First-principles data

[PET-OMat-S (machine-learned potential)] VZnNaO4 (Cmcm) (remark: without LO-TO splitting): top zone-centre optical mode = 868 1/cm
[GGA-PBEsol] ZnMg3O4 (Pm-3m), at 5 GPa (remark: without LO-TO splitting): top zone-centre optical mode = 537 1/cm
[r2SCAN+D3(BJ)] Zn2AsI (R3m): harmonic average of the effective mass of holes over crystal directions = 0.182 m_0
[HSE06@PBE] CuPt-ordered GaInP2, -2% biaxial strain in the (0001) plane: calculated bandgap energy = 1.4 eV; vs expt.: unstrained Ga0.5In0.5P (CuPt-ordered, R3m): band gap = 1.85 eV (298 K, ordered alloy, smallest gap observed)